At the DFT-PBEsol level, ordered Sn0.5Ge0.5O2 in Cmmm, no. 65 shows a calculated band gap of 0.9 eV.
According to DFT-PBE, AlIn3 in I4/mmm has a calculated band gap of 0.0 eV.